HSE06-D3(BJ) on r2SCAN+rVV10 geometries run on bilayer of GaSe-type GaInSe2 (Se-In-Ga-Se from the bottom) on ZrSe2 midway between AbC AccA and AbC BaaB stacking, sites lettered from the bottom, anions in capitals, strained to a common lattice (remark: not checked against measurements) finished: electrostatic potential step (vacuum above minus below) = 299.3 mV
optB86b-vdW run on bilayer of GaSe-type Ga2SSe (S-Ga-Ga-Se from the bottom) in AbbA CaaC stacking, sites lettered from the bottom, anions in capitals (remark: not checked against measurements) finished: electrostatic potential step (vacuum above minus below) = 510.4 mV, interlayer shear mode of rigid layers = 14.0 cm-1, interlayer breathing mode of rigid layers = 27.1 cm-1